r2SCAN ΔSCF on r2SCAN+rVV10 geometries gives a surface Hf atom (bonded to 6 O, and to N of the adsorbate; 3.2 Å below the adsorbate-free surface's top heavy atom) beside intact adsorbed SiH3(NMe2) on amorphous HfO2 with 6.7 OH per nm² (coverage 0.84 per nm²) (remark: its lab check passed, but had no case like this; one small patch, and a learned potential made the glass; its calibration, in a metal, may not carry over; less sure for a transition metal in a compound) a binding energy E_b of the hafnium 4f7/2 level with respect to the vacuum level of the surface without adsorbates (calibrated to one measured line) of 20.77 eV. r2SCAN ΔSCF on r2SCAN+rVV10 geometries predicts that a Hf atom (in C8H24HfN4; bonded to 4 N, and to Cl of the surface) of reacted Hf(NMe2)4 (turned into C8H24ClHfN4 (with Cl from the slab, on Ge)) on germanium (100) surface in the 2×1 reconstruction with one chlorine atom bonded to each dimer atom (areal coverage of 0.78 per square nanometer) (remark: its lab check passed, but had no case like this; its calibration, in a metal, may not carry over; other products may be lower; less sure for a transition metal in a compound) has a binding energy E_b of the hafnium 4f7/2 level with respect to the vacuum level of the surface without adsorbates (calibrated to one measured line) of 20.67 eV.